Computed values

## LaSn2 (space group Cmmm, no. 65)
r2SCAN meta-GGA results
resistivity at 300 K: 38 μΩ cm

## Ti4In2CN (space group P-3m1)
r2SCAN meta-GGA results
resistivity at 300 K: 25 μΩ cm